Simulation summary

In$_8$Ca$_4$O$_{15}$N (P1, triclinic) by PBE0 => calculated occupied-unoccupied gap 2.697 eV, maximum spin magnetic moment on a single atom 0.703 μ_B
TlAgNa$_2$F$_6$ (R3, rhombohedral), neutral Tl vacancy, 40-atom supercell by SOGGA => calculated occupied-unoccupied gap 0.025 eV
AlIn$_2$As$_3$ (Pm, monoclinic), Fe-on-Al substitution (site 1 of 2), 1 of 4 replaced by GGA-PBEsol (remark: doubtful: the moment doesn't fit the electron count, so bands are partly filled on this k-mesh) => calculated occupied-unoccupied gap 0.000 eV
PtHfSi (Pnma, orthorhombic) by DFT-LDA => calculated occupied-unoccupied gap 0.000 eV